DFT results

GaAs, Ti<sub>Ga</sub>, charge 0, spin 1/2, about D2d symmetry, nucleus: As with 3 Ga at 2.45 to 2.46 Å and 1 Ti at 2.51 Å, 2.51 Å from the atom with the most spin, mean of 4 alike by HSE06 hybrid DFT (remark: the isotropic part lacks core polarization; in a test radical the isotropic part was over 25% off the all-electron value) => ⁷⁵As isotropic hfcc -47.5 MHz, ⁷⁵As anisotropic hyperfine constant b (A∥ = a + 2b) -5.14 MHz